Computed values

We ran r²SCAN+rVV10 on C8H20Cu4N2O18P4 in P-1 and found that its hole effective mass at 11° from [011] is 30 m_0 and its valence-band hole effective mass at an angle of 6° to the reciprocal axis a* is 49 m_0.